Simulation summary

spinel Co2FeS4, temperature: 300 K by r2SCAN -> median mean free path of heat-carrying phonons 74 nm, thermal-conductivity-weighted median phonon group velocity 3.2 km s⁻¹, τ_median of heat-conducting phonons 21 ps
YAlTeO6 (space group #163), temperature: 300 K by r2SCAN -> median mean free path of heat-carrying phonons 46 nm, thermal-conductivity-weighted median phonon group velocity 3.5 km s⁻¹, τ_median of heat-conducting phonons 12 ps
Ca4BiNTe (space group #63) by r2SCAN and r2SCAN+rVV10 -> electronic dielectric constant 7.69, vibrational part of the static dielectric constant 9.56, refr. index 2.77, n_max − n_min 0.101, reflectance in the transparent region below the gap 0.221, electronic dipole polarizability 30.2 Å³ per formula unit
Tb3ONSe2 (space group C2/m) by r2SCAN -> volume per atom 21.0 Å3/atom
HfZrO4 (space group I41/a), at 300 K by r2SCAN -> cubic anharmonicity of the forces at classical thermal amplitudes as a percentage of the harmonic term 13, 100 × τ_4ph⁻¹/τ_total⁻¹ for heat-carrying modes 14, percentage of κ_lat carried by phonon coherences 22
ordered Hg0.5Zn0.5Se (space group #122) by r2SCAN+rVV10 -> specific heat at constant volume at 298 K 0.226 kJ/(kg K)
K2CrH2F8 (space group P21/c) by r2SCAN+U and HSE06 -> electronic dielectric constant 2.01, vibrational part of the static dielectric constant 3.00, refr. index 1.42, n_max − n_min 0.039, reflectance in the transparent region below the gap 0.030, electronic dipole polarizability 10.6 Å³ per formula unit
Ca2GaVO6 (space group #14), temperature: 300 K by r2SCAN -> κ_L along a 4.1 W/(m·K), b-axis lattice thermal conductivity 4.0 W/(m·K), c-axis lattice thermal conductivity 4.3 W/(m·K)
Tl2Mn(H2P2O7)2·2H2O (space group #2) by HSE06 -> electronic dielectric constant 2.55, refr. index 1.60, n_max − n_min 0.039, reflectance in the transparent region below the gap 0.053, electronic dipole polarizability 30.9 Å³ per formula unit
Zn2Sn3O8 (space group #186) by r2SCAN (remark: signs depend on the cell's orientation) -> 33 component of the linear electro-optic tensor r 1.28 pm/V, 51 component of the linear electro-optic tensor r -0.59 pm/V, 13 component of the linear electro-optic tensor r -0.50 pm/V
CaMg3O4 (space group #65) by r2SCAN -> electronic dielectric constant 3.24, vibrational part of the static dielectric constant 9.82, refr. index 1.80, n_max − n_min 0.002, reflectance in the transparent region below the gap 0.082, electronic dipole polarizability 8.53 Å³ per formula unit
InAlN2 (space group Pmc21), holes by PBEsol on HSE06 bands + SOC -> μ_drift (300 K) 43 cm²/Vs, weighted carrier mobility at 300 K 110 cm²/Vs, diffusion coefficient D at 300 K 1.1 cm²/s, momentum scattering time (300 K) 27 fs, percentage of resistivity due to acoustic-phonon scattering, rounded to the nearest 5 percent 25, m*_cond(300 K) 1.1 mₑ
Mg3WN4 (space group #31) by r2SCAN -> hole polaron binding energy (Fröhlich model) 169 meV, Fröhlich polaron binding energy E_p (electron) 212 meV
K4BaSi3O9 (space group Ama2) by r2SCAN (remark: without LO-TO splitting) -> highest-frequency Γ mode without LO–TO splitting 1069 cm^-1
Pt2Al3 (space group #164) by PBEsol + SOC -> energy below which phonons contribute half of the electrical resistivity at 77 K 13 meV
SrV4O10 (space group #2) by r2SCAN+U -> one-dimensional rms displacement of Sr atoms at 298 K 0.096 Å, one-dimensional rms displacement of V atoms at 298 K 0.069 Å, one-dimensional rms displacement of O atoms at 298 K 0.092 Å